{"formula": "WMoIr3Co3", "sg": "P-6m2", "xc": "r2SCAN", "lattice parameter a [Å]": 5.365, "lattice parameter c [Å]": 4.257}
{"formula": "orthorhombic Ca3Ga2Ge2 (calcium gallium germanide)", "sg": "Immm", "case": "(100) face, 10.1 Å film", "xc": "HSE06", "remark": "doubtful: it includes the strain energy of another functional's geometry", "surface energy γ [J m-2]": 1.08}
{"formula": "hexagonal intermetallic Sr2NiCu (10-10)", "sg": "P6_3/mmc", "case": "7.2 Å film", "xc": "PBEsol", "remark": "doubtful", "electronic DOS in a window of about ±0.2 eV centered on the Fermi energy [states/eV per atom]": 0.784}
{"formula": "Cd2In3AlO8", "sg": "R-3m", "case": "Pb substituting for In, 1 in 6", "xc": "r2SCAN", "substitution energy [eV]": 2.84}
{"formula": "monoclinic intermetallic NiAu2Sn4 (001)", "sg": "C2/m", "case": "11.5 Å film", "xc": "PBEsol", "electron work function [eV]": 4.45}
{"formula": "VSe2", "case": "neutral V-on-Se antisite in a sheet, 36-atom cell", "xc": "r2SCAN", "remark": "doubtful", "net spin magnetisation per cell [μ_B]": 10.99, "max. atomic spin moment ms [μ_B]": 1.935}
{"formula": "tetragonal intermetallic HfTa3", "sg": "P4/mmm", "xc": "HISS", "calculated bandgap energy [eV]": 0.00}
{"formula": "orthorhombic LiAlSnSe4 (lithium aluminum tin selenide)", "sg": "Imma", "xc": "HSE06", "strong-absorption edge at α = 10 × 10⁴ cm⁻¹ [eV]": 3.103, "reflectivity at 589 nm [%]": 23.56, "n(589 nm)": 2.860, "optical extinction coefficient at a wavelength of 589 nm": 0.259, "n(193 nm)": 2.418, "optical extinction coefficient at a wavelength of 193 nm": 2.386}
{"formula": "rhombohedral V3W3Ge2 (vanadium tungsten germanide)", "sg": "R32", "case": "(10-10) face, 5.9 Å film", "xc": "vdW-DF3-opt2", "remark": "doubtful: it includes the strain energy of another functional's geometry", "surface energy γ [J m-2]": 2.87}
{"formula": "Ba5SnS6", "sg": "C2/m", "xc": "PBEsol", "remark": "without LO-TO splitting", "ω_max(Γ) [cm-1]": 229}
{"formula": "HfV2O7", "sg": "Pa-3", "case": "Ge substituting for O (next to 2 V), 1 in 28", "xc": "PBEsol", "remark": "doubtful: differences from other cells or methods may come from unequal k-meshes, smearings or other settings", "max. atomic spin moment ms [μ_B]": 0.440}
{"formula": "hexagonal intermetallic Pt2Sn3", "sg": "P6_3/mmc", "case": "platinum-site iron, 25% Fe", "xc": "PBEsol+DMFT", "max. long-lived d moment (PM state) [μ_B]": 1.317, "largest instantaneous d-shell magnetic moment [μ_B]": 2.059}